Simulation summary

Formula, Case, Theory, Remark, d_min(Au–Au) [angstrom], Longest Au–Au bond length [angstrom]
bare Au(111), surface Au atom (bonded to 9 Au; level with the surface's top heavy atom; one of 16 alike), r2SCAN+rVV10, the real surface's full reconstruction is left out, 2.90, 2.92